First-principles data

Q: What does transition-state theory on r2SCAN+rVV10 (no better than guessing on published processes) give for the initial uptake of tricarbonyl(trimethylenemethane)ruthenium after the inhibitor butanethiol (100 Pa; a full layer wherever it stays) on native copper oxide, modeled as Cu₂O(100) with 5.6 bridging OH groups per nm², versus amorphous SiO₂ with 4.1 OH groups per nm² (10 Pa precursor partial pressure) (remark: this method missed its lab check on sticking probabilities; first steps on ideal surfaces, not a film's selectivity; one patch of a glass that a learned potential made; the reference surface relaxed to a lower form; the slab has a lower form; this approach missed its lab check on selectivity; uptake on oxidised Cu may be too low)?
A: The log10 of the uptake rate ratio, surface-oxidized Cu versus SiO₂, 150 °C is -64.8.